Computed values

With PET-OMat-S (machine-learned potential), we obtain for Ni₂SiSe₄ (Fd3̄m) an E_form of -0.21 eV atom⁻¹.
With SCAN, we obtain for BaLaN (P4/nmm) a calculated energy gap of 0.00 eV.
With PBEsol, we obtain for UPt5Al2 (I4/mmm) a mean atomic volume of 15.8 Å³/atom.
Calculations on Hf₂WSi₃C₆ (P3m1) with r²SCAN yield a lattice constant a of 3.260 angstrom, a c-axis lattice parameter of 16.39 angstrom, a density ρ of 7.676 g/cm³ and a mean nearest-neighbour (NN) spacing of 1.945 angstrom.
Calculations on Cu5Ge (R32) (+0.75% uniaxial strain along [11-20]) with PBEsol yield a mean atomic volume of 11.9 Å³/atom.
Calculations on RuNi6Cu5 (Immm) with TM yield a density of states N(E) averaged over approximately EF ± 0.4 eV of 1.039 states/eV per atom, a spin polarization around the Fermi energy of -20.74 % and a largest on-site spin moment of 0.953 Bohr magnetons.
With optPBE-vdW, we obtain for Hf₆MnAsP (P6̄) (AFM, alternating (101̄1) planes) a calculated energy gap of 0.00 eV.
Calculations on Nb₃Si₅C₈ (P3m1) (under 8 GPa) with PBEsol yield a mean atomic volume of 11.3 Å³/atom.